How well do first-principles methods describe YAgSe2 (P212121)?

Density: calculated: DFT-r2SCAN 5.91 g/cm³; DFT-HSE06 5.879 g/cm³; r2SCAN+rVV10 6.02 g/cm³ | measured: 5.79 g/cm³ (orthorhombic, AgErSe2 type, X-ray density)